Computed values

We ran DFT (PBEsol) on a two-dimensional structure of Al5Ga3Te4Se4 (-0.8% biaxial strain in its plane) and found that its strain energy per atom is 1.290 meV/atom and its mean normal membrane stress (tension positive) is -0.682 N/m.

When rhombohedral PbSiS3 (R3c) (+2% uniaxial strain along [0001], other dimensions held) is calculated with WC, the strain energy per atom is 0.499 meV/atom and the uniaxial stress σ (positive in tension) is 0.387 GPa.

We ran MACE-MPA-0+D3(BJ) (machine-learned potential) on a sheet of HfZrSe4 (-1.2% uniaxial strain in its plane, at right angles to a shortest lattice vector) and found that its strain energy per atom is 1.242 meV/atom and its σ_2D (uniaxial, tensile positive) is -0.813 N/m.

We ran DFT (r2SCAN) on InBP2 (P-4m2) (+4.5% biaxial strain in the (001) plane, other dimensions held) and found that its strain energy per atom is 44.75 meV/atom and its avg. in-plane stress (+ = tension) is 8.247 GPa.

We ran CHGNet 0.3.0 (machine-learned potential) on a sheet of NbWS2Se2 (+3% biaxial strain in its plane) and found that its strain energy per atom is 16.84 meV/atom and its mean normal membrane stress (tension positive) is 2.836 N/m.

When monoclinic PdSb2 (C2/c) (-2.4% biaxial strain in the (001) plane) is calculated with DFT (r2SCAN), the strain energy per atom is 11.03 meV/atom and the avg. in-plane stress (+ = tension) is -2.864 GPa.

When cubic Si3C5 (P-43m) (-2.25% biaxial strain in the (001) plane) is calculated with GFN1-xTB (tight binding), the strain energy per atom is 14.18 meV/atom and the avg. in-plane stress (+ = tension) is -10.71 GPa.

When monoclinic WMoS2Se2 (Cm) (+0.5% biaxial strain in the (100) plane) is calculated with GFN1-xTB (tight binding), the strain energy per atom is 0.548 meV/atom and the avg. in-plane stress (+ = tension) is 0.960 GPa.

We ran PET-OMat-S (machine-learned potential) on NbCoAl (Amm2) (+1% uniaxial strain along [010], other dimensions held) and found that its strain energy per atom is 1.239 meV/atom and its uniaxial stress σ (positive in tension) is 2.823 GPa.

When hexagonal Zr3Fe4Sb2 (P-62m) (+3% uniaxial strain along [11-20]) is calculated with MACE-MPA-0 (machine-learned potential), the strain energy per atom is 5.476 meV/atom and the uniaxial stress σ (positive in tension) is 3.228 GPa.

When half-Heusler LiMgAs (+1.5% uniaxial strain along [001], other dimensions held) is calculated with SevenNet-l3i5 (machine-learned potential), the strain energy per atom is 1.145 meV/atom and the uniaxial stress σ (positive in tension) is 1.217 GPa.

We ran GFN1-xTB (tight binding) on hexagonal close-packed Ir (-1% biaxial strain in the (0001) plane) and found that its strain energy per atom is 3.330 meV/atom and its avg. in-plane stress (+ = tension) is -4.341 GPa.